Computed values

When a (110)-oriented RuCuAl2 surface in Fm-3m (8.4 Å slab) is calculated with HSE06, the density of states within about 0.2 eV of the Fermi level is 0.296 states/eV per atom.